At the PBEsol on HSE06 geometries level, the complex formed by Li incorporated on the Ga sublattice and S incorporated on the O sublattice (LiGa–SO) in beta-Ga$_{2}$O$_{3}$ (charge state -1, S = 1/2, at the Ga site coordinated by 4 O (average distance 1.84 Å) and the O site coordinated by 3 Ga (average distance 1.91 Å), approximately Cs symmetry) (remark: this charge is never the stable one) shows a total spin-up minus spin-down population of the Ga atoms of 0.01 electrons, a total spin-up minus spin-down population of the Li atoms of 0.01 electrons, a total spin-up minus spin-down population of the O atoms of 0.37 electrons and a total spin-up minus spin-down population of the S atoms of 0.62 electrons. At the binary-encounter-Bethe (BEB) theory on G0W0 levels//ωB97X-D3(BJ) level, gaseous Rh(NH3) (name: amminerhodium) (remark: not checked against measurements) shows a rate coefficient for ionization by electron impact (Maxwell–Boltzmann distribution, k_BT_e = 2 eV) of 3.4e-15 m³/s, a rate coefficient for ionization by electron impact (Maxwell–Boltzmann distribution, k_BT_e = 3 eV) of 1.3e-14 m³/s, a rate coefficient for ionization by electron impact (Maxwell–Boltzmann distribution, k_BT_e = 5 eV) of 4.7e-14 m³/s and a rate coefficient for ionization by electron impact (Maxwell–Boltzmann distribution, k_BT_e = 10 eV) of 1.5e-13 m³/s. According to RPBE//r²SCAN+rVV10, the reaction 1/2 N2(g) → N(surface) on Nb(110) + 13.0 N/nm² (adsorbed on the bare surface) (surface area of 0.92 nm² per cell) (remark: r2SCAN+rVV10 missed its lab check; a rebuilt layer, which a real surface needn't reach) has a cumulative average reaction energy up to this coverage, starting from zero of -2.06 eV and an average ΔE of reaction over the coverage range from 9.8 per nm² to the present coverage of -1.94 eV. According to HSEsol, the complex formed by Mg incorporated on the Al sublattice and Mg incorporated on the Al sublattice (MgAl–MgAl) in α-Al$_{2}$O$_{3}$ (most stable geometry for each charge state) (remark: not checked against measurements) has a (−/0) acceptor level above the valence band of 0.81 eV, a d(E$_{T}$ − E$_{V}$)/dp, 0/-1 level of -2 meV/GPa and a d[E$_{C}$ − ε(0/-1)]/dP of 52 meV/GPa. According to DD-PBE0 on HSE06 geometries, Al on Hf's site next to a vacancy of O in HfO2 (space group Pca21) (charge +2, spin 1/2, on the O site with 4 Hf at a mean 2.18 Å, about C1 symmetry, nucleus: Hf with 7 O at 2.04 to 2.50 Å, 2.5 Å from the atom with the most spin) (remark: the electron may be partly the host's own) has a net spin within the atom's Voronoi cell of -0.005 electrons. At the r²SCAN level, an O atom (bonded to 3 Ga and 1 Zn at 1.85 to 2.25 Å) in amorphous Ga-Zn mixed oxide with a molar Ga-to-Zn ratio of 1:1 (melt-quench model no. 4, without defects) (remark: such values missed their lab check; a learned potential made the glass) shows a ¹⁷O C_Q of 3.72 MHz and an asymmetry parameter η of the electric field gradient tensor of 0.75. According to HSE, C incorporated on the La sublattice (CLa) in A-La$_{2}$O$_{3}$ (overall spin moment 1 μB when the defect charge is +2, 0 μB when it is +1) (remark: the same atoms are lower as another defect) has a mass-weighted lattice relaxation ΔQ between the +2 and +1 charge states of 4.02 amu^½ Å and a max. atomic displacement, +2/+1 of 0.27 angstrom. According to GGA-PBEsol, the band of the symmetric Si-H stretch of SiH2 bonded to two O (one mode per cell) at the reacting site after the step O-SiH3* + H2O → O-SiH2(OH)* + H2 (earlier: SiH3(NiPr2) binds at O-H and loses NiPr2 as HNiPr2) on amorphous InGaZnO$_{4}$ with a surface OH density of 6.9 nm⁻² (in-plane cell area of 1.2 nm²) (remark: one small patch, and a learned potential made the glass; the product may have lower forms) has a d$_{avg}$ of the bonds involved in the stretching mode of 1.510 angstrom. According to G0W0@ωB97X-D3(BJ)//ωB97X-D3(BJ), gaseous Ge(NMe2)4 (name: tetrakis(dimethylamino)germane) has an ionisation energy of occupied level 7, counted from the highest, degenerate levels grouped of 13.6 eV, an ionisation energy of occupied level 8, counted from the highest, degenerate levels grouped of 13.8 eV, an ionisation energy of occupied level 9, counted from the highest, degenerate levels grouped of 14.6 eV, an ionisation energy of occupied level 10, counted from the highest, degenerate levels grouped of 15.0 eV, an ionisation energy of occupied level 11, counted from the highest, degenerate levels grouped of 15.1 eV and an ionisation energy of occupied level 12, counted from the highest, degenerate levels grouped of 15.8 eV. According to a collision-limit estimate on CCSD(T)//PBE0-D3(BJ), the gas-phase reaction Ti(C5Me5)H3 → Ti(C5Me5)H2 + H (remark: not checked against measurements; a structure keeps a stray imaginary mode) has an upper limit of log10 k∞ (k∞ in s⁻¹) at 200 °C of -10.5, an upper limit of log10 k∞ (k∞ in s⁻¹) at 300 °C of -5.6 and an upper limit of log10 k∞ (k∞ in s⁻¹) at 400 °C of -2.2. At the GGA-PBEsol level, perovskite CaTiO3 with 1 In for Ti and 1 F for O in 8 formula units (lowest arrangement found, stress-free, space group P1, pseudocubic axes a ≤ b ≤ c) (remark: the same calculation in PBEsol on the r2SCAN+rVV10 structure missed its lab check) shows an ε$_{∞}$ along a of 5.64, a b-axis optical permittivity of 5.65 and an ε$_{∞}$ along c of 5.43. According to B2GP-PLYP-D3(BJ)//ωB97X-D3(BJ), the gas-phase dissociative ionization e⁻ + LaH(tBu)2 → La(tBu)2 + H⁺ + 2 e⁻ (remark: not checked against measurements) has a thermochemical threshold at 0 K of 16.38 eV. According to LAK on r²SCAN geometries, an O atom (bonded to 2 Ga and 1 Zn; 3.29 Å from the defect) at interstitial H (charge -1; as a hydroxyl; nearest metals Ga at 2.4 Å, Ga at 2.5 Å, Ga at 2.6 Å, Ga at 3.0 Å and In at 3.1 Å) in amorphous oxide with a metal composition of In:Ga:Zn = 1:4:1 (remark: such values missed their lab check; a learned potential made the glass; metals trap two of the electrons, and in HSE06 such forms are almost never as stable as charge +1) has a ¹⁷O C_Q of -3.40 MHz. According to DD-r²SCAN, C on Si's site next to F on C's site in 4H-SiC (space group P63mc) (on the hexagonal site of Si and the quasi-cubic site of C, net spin 0 μB at charge +3 and 1 μB at charge +2, in a metastable form at charge +3) (remark: such values missed their lab check) has an emission FWHM at 0 K for electron capture in charge state +3 of 0.41 eV. At the RPBE level, a single silicon atom on the (110) face of copper (remark: the same calculation in r2SCAN+rVV10 missed its lab check on barriers) shows a hopping barrier along the easiest diffusion direction of 0.315 eV, an E$_{a}$ for hopping along the second-fastest diffusion direction of 1.433 eV and an E$_{a}$ for exchange with a surface atom of 0.279 eV. According to harmonic transition-state theory on rev-vdW-DF2, the reaction Ti(CH3CH(CH3)O)4* → Ti(CH3CH(CH3)O)3* + CH3CH(CH3)O* on Si-terminated C54-TiSi2(111) precovered with 7.7 Cl per nm² (1.82 nm² cell) (remark: this method missed its lab check on clean surfaces' barriers; the surface itself rearranges; the layer rearranges into a higher form than its reference, and a lower one may exist; may include a further rebuilding of the surface; any barrier to entering the layer is left out; may be too fast, as any rise to the separated fragments isn't counted) has a log₁₀ of the reaction probability per gas-surface collision at 300 °C, without blocking by the layer of -12.5. According to r²SCAN, Ni solute atom in the Σ9 (114)/[1$\bar{1}$0] symmetric tilt GB of face-centred cubic Rh (areal solute density 1/1.23 nm⁻²) (remark: not checked against measurements; the host has moments that may be an artifact; the fracture surfaces are metastable) has a surface segregation energy from a substitutional site in bulk Rh, solute at its most stable site on either fracture surface (negative if bound) of -0.35 eV. At the HSE level, interstitial H near the interface of HfO2/SiO2 on Si0.5Ge0.5(001) strained to Si (1.3 Å into the amorphous SiO2 from interface 1, the upper (001) face of Si0.5Ge0.5 against SiO2, bonded to 1 Si at charge +1, bonded to 1 Si at charge -1, Fermi level at the VBM of Si0.5Ge0.5, against H2 molecules) (remark: one site in one model; its rebonding leaves an atom further out short of a bond; not checked against measurements) shows an E$_{form}$(q = 0) of 0.96 eV. According to r²SCAN with HSE06 band edges, Ag incorporated on the Bi sublattice (AgBi) in Aurivillius-phase SrBi$_{2}$Ta$_{2}$O$_{9}$ (space group #36) (best-case growth conditions for incorporation, μ_Ag = 0 eV and μ_Bi = -1.73 eV with the elemental standard states as zero) (remark: not checked against measurements) has a formation energy at the VBM for charge state -2 of 5.60 eV and an energy of defect formation with the Fermi level at the gap centre of 1.83 eV. According to CCSD(T)//ωB97X-D3(BJ), the gas-phase dissociative ionization e⁻ + SiI(NMe2)2 → SiI(NMe2) + NMe2⁺ (rearranged) + 2 e⁻ (remark: not checked against measurements) has a thermochemical threshold at 0 K of 7.77 eV. At the r²SCAN level, SiGe (F-43m) at a substitutional Zn doping level of 7.3×10²⁰ cm⁻³ (Si-site dopant fraction x = 3.12%) (ordered alloy, neutral dopants in a periodic supercell, undoped r2SCAN lattice parameters, without SOC) (remark: the same calculation in HSE06 missed its lab check) shows a calculated doping-induced change in the separation of the host-like conduction and valence band edges of -0.173 eV. At the rev-vdW-DF2 level, a parallel bilayer of WSi2N4 sliding from AbBcBbA BcCaCcB to AbBcBbA CaAbAaC stacking (under a vertical pressure of 1 GPa, sites lettered from the bottom, anions in capitals) (remark: not checked against measurements) shows a fixed lattice constant (a = a$_{monolayer}$) of 2.909 angstrom, a change in electrostatic potential difference across the slab (vacuum above minus vacuum below) of -345.8 mV, a switchable 2D polarization (half the absolute change in out-of-plane dipole moment per unit area) of 1.531 pC/m, a maximum shear stress along the interlayer sliding path of 622 MPa, a 2D elastic stiffness constant C$_{11}$ of the monolayer of 558.6 N/m and a 2D elastic stiffness constant C$_{12}$ of the monolayer of 156.1 N/m. At the r²SCAN level, an O atom (bonded to 2 In, 1 Ga and 1 Zn; 3.22 Å from the defect) at interstitial H (charge -1; as H on metal; nearest metals Zn at 1.8 Å, In at 1.8 Å, In at 2.7 Å, Zn at 3.3 Å and Zn at 3.3 Å) in amorphous oxide with a metal composition of In:Ga:Zn = 3:2:1 (remark: not checked against measurements; a learned potential made the glass; usually not the lowest form at this charge; without the cell's charged background, about 0.2 eV higher per unit of positive charge; with the core hole its sign may differ) shows an O 1s binding energy shift in the initial-state approximation, relative to the O mean in the pristine film of -0.02 eV and an initial-state O 1s core-level binding energy shift relative to the same atom in the defect-free structure of 0.03 eV. According to RPBE on r²SCAN geometries, Rh migration by the vacancy mechanism in TiSi (space group Pnma) (on Ti's site, paired with a vacancy of Ti, axes b < c < a) (remark: not checked against measurements; activation energies built on it missed their lab check) has a diffusion barrier along [010] of 3.06 eV, an upper bound on the barrier to 3D long-range migration, E$_{m}$ of 3.45 eV and a highest transition-state energy among the impurity hops, referenced to the ground-state impurity–vacancy complex of 1.78 eV. At the PBEsol on r²SCAN geometries level, the recoil ejection of MoO from the surface of monolayer MoS$_{2}$ with an areal density of 0.7 nm⁻² of O substituted on the S sublattice (whole-group outward normal kick of MoO (shared ligands counted), surface bonds 5 Mo-S + 2 O-Mo, Mo depth 1.63 Å below the highest atom, 1.40 nm² cell at 0 K) (remark: not checked against measurements) shows an energy to remove a neutral MoO fragment to infinity without any relaxation of 16.56 eV. According to HSE06 on r²SCAN geometries, Zn$_{2}$SnO$_{4}$ (P$_{4122}$) with 3.12% of the O sites occupied by Cl (1.5×10²¹ cm⁻³) (q = 0 dopants repeated periodically, site bonded to 3 Zn and 1 Sn, r2SCAN lattice constants of the undoped host, site point group 1, spin-orbit omitted) (remark: not checked against measurements) has an E$_{v}$(doped) − E$_{v}$(undoped) for the lowest sublevel of the split edge of -0.076 eV, a spectral weight of the lowest VBM-derived level of 59 %, a doping-induced shift of the second-lowest sublevel of the split valence band edge of 0.019 eV and a spectral weight (SW) of the second lowest of the levels split from the top of the valence band of 30 %. At the RPBE level, Sb at the Σ13 (510)[001] symmetric tilt grain boundary in bcc Mo (one solute atom per 0.76 nm²) (remark: only its sign in r2SCAN was checked against measurements) shows a solute-induced change in the work of separation per solute atom in the Rice-Wang model, solute staying where cleavage leaves it (negative = embrittling) of -1.90 eV. At the HSE level, an O vacancy with 2 F added, near the interface between amorphous SiO$_{2}$ and the amorphous InGaZnO$_{4}$ beneath it (model 2) (distance from interface 1 into the amorphous InGaZnO$_{4}$: 6.6 Å) (remark: one site in one model; a nearby site is lower; a lower state of another sort isn't counted; a lower structure may be missing; not checked against measurements) shows an E$_{B}$ (bound if positive) relative to 2 separate interstitial F atoms at 7.0 Å in a-InGaZnO$_{4}$, for E$_{F}$ = E$_{VBM}$(a-InGaZnO$_{4}$) of 3.86 eV. According to r²SCAN, a Zn atom (bonded to 4 O; 2.59 Å from the defect) at interstitial H (charge +1; as a hydroxyl; nearest metals Zn at 2.4 Å, Ga at 2.4 Å, In at 2.4 Å, In at 2.5 Å and Zn at 2.6 Å) in amorphous oxide with a metal composition of In:Ga:Zn = 5:1:3 (remark: not checked against measurements; a learned potential made the glass; without the cell's charged background, about 0.2 eV higher per unit of positive charge; with the core hole its sign may differ) has a Zn 1s binding energy shift in the initial-state approximation, relative to the Zn mean in the pristine film of 0.12 eV and an initial-state Zn 1s core-level binding energy shift relative to the same atom in the defect-free structure of 0.18 eV. At the rev-vdW-DF2 level, CO on an initially clean (110) surface of RuO$_{2}$ (associative (non-dissociative) adsorption at 0.85 nm⁻²) (remark: the same calculation in r2SCAN+rVV10 missed its lab check) shows an energy of adsorption, negative when adsorption is favorable of -1.69 eV. At the optB88-vdW//rev-vdW-DF2 level, the reaction AlHI* → AlI* + H* on Al-terminated Ni2Al3(10-11) (remark: this method puts whole depositions too far uphill) shows an energy change of the surface reaction, each species adsorbed on its own of -0.25 eV. At the transition-state theory on r²SCAN+rVV10 level, one Se atom on free-standing monolayer h-BN with a Stone–Wales defect (relaxed defect not equivalent on both faces, the upper face chosen by convention) (remark: not checked against measurements; bonds of the sheet break open; new bonds form within the sheet; a lower site may be missing; the atom heals the defect; the atom probably desorbs more easily than it passes; rough, by a factor of ten or more; no tunnelling) shows a log₁₀ of the TST rate in s⁻¹ for crossing the sheet, starting where a guest arriving from above lands, 25 °C of -44.7, a log10 of the prefactor for crossing the barrier through the sheet in s⁻¹ (from where it lands from above, 25 °C) of 11.9, a log₁₀ of the TST rate in s⁻¹ for crossing the sheet, starting where a guest arriving from above lands, 400 °C of -13.1 and a log10 of the prefactor for crossing the barrier through the sheet in s⁻¹ (from where it lands from above, 400 °C) of 12.0.